DFT results

[r2SCAN] Pt6AgSn (P4/mmm), neutral Pt-on-Sn antisite, 32-atom cell: mean outward shift of the defect site's first shell of neighbours = -0.015 Å, largest shift of a host atom = 0.017 Å